compound, symmetry, system, functional, remark, "change in defect formation energy at -1.5% volumetric strain under hydrostatic deformation, charge state 0 [meV]", "change in defect formation energy at +1.5% volumetric strain under hydrostatic deformation, charge state 0 [meV]", "ΔE_form (-2% biaxial strain, (001) plane, q = 0) [meV]", "ΔE_form (+2% biaxial strain, (001) plane, q = 0) [meV]", ΔEf (q = 0) at -1% strain under uniaxial stress along [100] [meV], ΔEf (q = 0) at +1% strain under uniaxial stress along [100] [meV]
monoclinic ZrO2, P21/c, "F on O's site next to La on Zr's site, in its lowest form at each charge", HSE06, not checked against measurements, 256, -276, 411, -501, 85, -98